Simulation summary

When copper cadmium gallium sulfide (CuCdGaS3) (Cc, No. 9) (ordered P1 structure with 71% unlike-atom pairs) is calculated with r²SCAN+D3(BJ), the formation energy from the elements is -0.77 eV/atom.
When Mn16SiGe (C2/m) is calculated with r2SCAN, the formation energy from the elements is 0.38 eV/atom.
When RhAgCu2 (Pmm2) is calculated with SevenNet-0 (machine-learned potential), the formation energy from the elements is 0.15 eV/atom.
We ran HSE06 on Fe2Ni4SeS3 (Cm, No. 8) (remark: doubtful: it includes the strain energy of another functional's geometry) and found that its formation energy from the elements is -0.04 eV/atom.
When rubidium copper fluoride (RbCuF6) (R-3, No. 148) is calculated with LDA, the formation energy from the elements is -1.78 eV/atom.
We ran PET-OMat-S (machine-learned potential) on the Sc-Pt-Cu-Sn compound ScPtCuSn (F-43m, No. 216) and found that its formation energy from the elements is -0.67 eV/atom.
When Zr5Tl (Amm2) is calculated with PBEsol, the formation energy from the elements is -0.04 eV/atom.
We ran SevenNet-l3i5 (machine-learned potential) on MgCu5S5Se (P3m1, No. 156) and found that its formation energy from the elements is -0.36 eV/atom.